DFT results

| formula | case | method | remark | result |
|---|---|---|---|---|
| pristine NiAl(110) | surface Ni atom (bonded to 6 Al and 4 Ni, and to Ta of the adsorbate; 0.1 Å below the adsorbate-free surface's top heavy atom) beside intact adsorbed TaCl5, adsorbed at a surface density of 1.08 × 10¹⁴ per cm² | r2SCAN ΔSCF on r2SCAN+rVV10 geometries | its lab check passed, but had no case like this | binding energy E_b of the nickel 2p3/2 level with respect to the Fermi energy after calibration to one experimental line 853.43 eV; ΔBE(Ni 2p3/2) vs. the substrate peak 0.55 eV; initial-state component of the Ni 2p3/2 binding energy shift with respect to the substrate line 0.65 eV; core-hole screening contribution to the Ni 2p3/2 BE shift relative to the substrate signal -0.10 eV |
| clean NiSi(010) slab (Miller indices referred to the Pnma cell with b shortest) | surface Ni atom (bonded to 5 Si, and to Mg of the adsorbate; 0.1 Å below the adsorbate-free surface's top heavy atom) beside intact adsorbed MgCp2, adsorbed at a surface density of 0.89 × 10¹⁴ per cm² | RPBE ΔSCF on r2SCAN+rVV10 geometries | its lab check passed, but had no case like this; the thin slab distorts; the surface is metastable, as it has a lower form; partly dissociated, with a bond stretched by over 18%; its calibration, in a metal, may not carry over; at best metastable, as a reacted form is lower | binding energy E_b of the nickel 2p3/2 level with respect to the Fermi energy after calibration to one experimental line 853.13 eV |